First-principles data

r2SCAN meta-GGA predicts that Na$_{3}$TaS$_{4}$ (space group I$\bar{4}$2m) has an enthalpy of formation of -1.33 eV/atom.

r2SCAN meta-GGA gives Nb2Al3Pt3 (space group Pmmn) a density of electronic states g(E) within roughly 0.4 eV on either side of the Fermi level of 0.607 states/eV per atom, a Voigt–Reuss–Hill shear modulus of 80.29 GPa, a VRH Young's modulus of 210.5 GPa, a Poisson's ratio (Voigt–Reuss–Hill average) of 0.311, a polycrystalline longitudinal sound velocity of 5.097 km/s and a polycrystalline shear wave velocity of 2.669 km/s.

HISS gives the (100) surface of Sr$_{2}$ZnPAs (space group Cmc2$_{1}$) (6.3 Å thick film) (remark: doubtful: it includes the strain energy of another functional's geometry) a surface energy of 0.99 J m-2.

HSE06 hybrid DFT gives the (110) surface of Y$_{2}$AuAg$_{3}$ (space group P4mm) (5.2 Å thick film) a density of electronic states g(E) within roughly 0.2 eV on either side of the Fermi level of 0.613 states/eV per atom.

PBEsol+DMFT gives WCo (space group P$\bar{1}$) a largest lasting magnetic moment of any d shell in the paramagnetic regime of 0.177 Bohr magnetons, a highest instantaneous on-site magnetic moment of the d electrons of 1.469 Bohr magnetons and a mass enhancement m*/m of 1.241.

DFT (PBEsol) gives chalcopyrite CuGaTe$_{2}$ (space group I$\bar{4}$2d) a unit cell dimension a of 5.988 Å, a lattice parameter c of 11.96 Å, a crystal density of 6.017 g/cm3, a mean nearest-neighbor separation of 2.567 Å and a smallest interatomic separation of 2.542 Å. Experimentally, CuGaTe2 (I-42d) has a = 6 Å (chalcopyrite, 300 K) and a density of 5.95 g/cm³ (chalcopyrite, 298 K).

DFT (PBEsol) predicts that Cu$_{4}$ZnHgGe$_{2}$S$_{2}$Se$_{6}$ (space group Cm) has a volume per atom of 21.3 Å³ per atom.

MGGAC gives Sc$_{2}$GeO$_{5}$ (space group I4$_{1}$/amd) a conduction-band effective mass of 0.69 m_0.